Simulation summary

At the r²SCAN+rVV10 level, the etch step (*NH)(*O)SiF2 + HCl(g) → (*O)SiClF2···*NH2 (HCl adding across the Si-N back bond; once the site has reacted with 1 HF) on a-Si$_{2}$N$_{2}$O (1.7 NH$_{2}$ nm⁻², 3.4 OH nm⁻², 3.4 NH nm⁻²) (at the Si that starts bonded to F at 1.58, F at 1.60, O at 1.62 and N at 1.68 Å, 1.18 nm² cell) (remark: one patch of a glass that a learned potential made; one site of one small amorphous model; other bonds change too; the saddle covers only a later part of the step; the surface is metastable, as it has a lower form; so low a frequency is only rough) shows a lower bound on the transition state's imaginary frequency of 86 cm-1.
According to r²SCAN+rVV10, the etch step (*Ge)(*GeH)(*Si)Si(OH) + H2O(g) → (*GeH)(*Si)Si(OH)2 + *GeH (H2O breaking the Si-Ge back bond) on (100)-oriented Si$_{0.5}$Ge$_{0.5}$ with every surface dimer passivated as Si–OH and Ge–H, on alternate sides of the dimer row (at the Si that starts bonded to O at 1.66, Si at 2.36, Ge at 2.39 and Ge at 2.47 Å, whose 2.39 Å bond breaks, 1.22 nm² cell) (remark: one random arrangement of the alloy; so low a frequency is only rough) has a lower bound on the transition state's imaginary frequency of 128 cm-1.
At the r²SCAN+rVV10 level, the etch step (*Si)GeH2F → *SiF + GeH2(g) (GeH2 leaving) on Si(111) surface with each topmost Si atom bonded to one H atom (1.15 nm² cell) (remark: the saddle covers only part of the step; so low a frequency is only rough) shows a lower bound on the transition state's imaginary frequency of 114 cm-1.
At the r²SCAN+rVV10 level, the reaction O-H* + Si(nPr)(OMe)3 → O-Si(nPr)(OMe)2* + MeOH (first ligand exchange) on OH-terminated α-cristobalite SiO$_{2}$(101), 4.9 single SiOH/nm² (1.63 nm² cell) shows a lower bound on the transition state's imaginary frequency of 835 cm-1.
According to r²SCAN+rVV10, the reaction C2H3O2* + H2O → AcOH + OH* at a full inhibitor layer of acetic acid (bound by AcOH → C2H3O2* + ½ H2; 7.4 per nm²) on clean tungsten (110) surface (1.48 nm² cell) (remark: an unconfirmed saddle) has a lower bound on the transition state's imaginary frequency of 181 cm-1 and a zero-point correction to the transition-state energy (relative to the separated reactants) of 0.12 eV.
At the r²SCAN+rVV10 level, the etch step (*Ge)GeF3 + HF(g) + HF(g) → *GeH + GeF4(g) + HF(g) (HF breaking the last Ge-Ge back bond, with a second HF as the proton's relay; once the site has reacted with 2 HF) on H-terminated Ge(100)-(2×1) (one H per dimer atom) (1.28 nm² cell) (remark: other bonds change too; the saddle covers only part of the step) shows a lower bound on the transition state's imaginary frequency of 722 cm-1.
According to r²SCAN+rVV10, the etch step *Ga + *OH + HF(g) → *Ga-F + H2O(g) (HF turning OH into H2O) on hydroxylated β-Ga2O3(010), with 5.8 terminal OH and 5.8 bridging OH per nm² (1.37 nm² cell) (remark: so low a frequency is only rough) has a lower bound on the transition state's imaginary frequency of 143 cm-1.
At the r²SCAN+rVV10 level, the reaction Si (adatom) + In (top layer) → Si (top layer) + In (adatom) (an adatom's exchange into the top layer) on InN(11$\bar{2}$0) surface without adsorbates (1.40 nm² cell) shows a lower bound on the transition state's imaginary frequency of 143 cm-1.
At the r²SCAN+rVV10 level, the etch step (*N)3Si(NH2) + HF(g) + H2O(g) → (*N)3SiF + H2O(g) + NH3(g) (HF replacing NH2, with H2O as the proton's relay) on a-Si$_{3}$N$_{4}$ with 4.3 NH$_{2}$/nm² and 4.3 NH/nm² (at the Si that starts bonded to N at 1.72, N at 1.75, N at 1.77 and N at 1.77 Å, whose 1.72 Å bond breaks, 1.16 nm² cell) (remark: one patch of a glass that a learned potential made; one site of one small amorphous model; the saddle covers only a later part of the step; the surface is metastable, as it has a lower form; so low a frequency is only rough) shows a lower bound on the transition state's imaginary frequency of 177 cm-1.
According to r²SCAN+rVV10, the reaction Si3H8(g) + H* → SiH3* + Si2H6(g) (exchange with a surface group; the molecule's Si atom gives one of its own H atoms to the leaving group, and takes the surface's) at a surface Si atom on H-covered pseudomorphic Si$_{0.75}$Ge$_{0.25}$(001)-2×1 with the in-plane lattice of Si, film strain −1.0% (2.36 nm² cell) (remark: one random arrangement of the alloy) has a lower bound on the transition state's imaginary frequency of 56 cm-1.
According to r²SCAN+rVV10, the reaction O-AlMe2* + H2O2 → O-AlMe(OMe)* + H2O (oxidant's insertion; following O-H* + AlMe3 → O-AlMe2* + CH4; the grafted Al is bonded to one O and one OH of the surface) on hydroxylated α-Al2O3(0001), with 15.3 bridging OH per nm² (1.37 nm² cell) has a lower bound on the transition state's imaginary frequency of 270 cm-1.
At the r²SCAN+rVV10 level, the reaction In (second layer) + Si (top layer) → In (top layer) + Si (second layer) (direct exchange between the top two layers; the two bonded atoms swap places directly, with no adatom or vacancy to help) on clean Si(001)-2×1, strained by +1.5% in its plane (2.44 nm² cell) shows a lower bound on the transition state's imaginary frequency of 122 cm-1.
At the r²SCAN+rVV10 level, the reaction C3H7Cl2Si* + H2O → C3H8Cl2Si + OH* at a full inhibitor layer of trichloro(propyl)silane (bound by Si(nPr)Cl3 → SiC3H7Cl2* + Cl*; 2.0 per nm²) on clean copper (111) surface (1.48 nm² cell) shows a lower bound on the transition state's imaginary frequency of 1053 cm-1 and a zero-point correction to the transition-state energy (relative to the separated reactants) of -0.09 eV.
According to r²SCAN+rVV10, the reaction SiH3(NiPr2) → SiH3* + NiPr2* (SiH3(NiPr2) = (diisopropylamino)silane) on bare Ru(0001) (1.01 nm² cell) has a lower bound on the transition state's imaginary frequency of 223 cm-1.
According to r²SCAN+rVV10, the etch step ClF3(g) → ClF2 (near the surface, with no covalent bond to it) + F (on 1 S), where the ClF2 is held as an anion (ClF3 breaking its Cl-F bond) on monolayer WS2 (1.39 nm² cell) (remark: so low a frequency is only rough) has a lower bound on the transition state's imaginary frequency of 169 cm-1.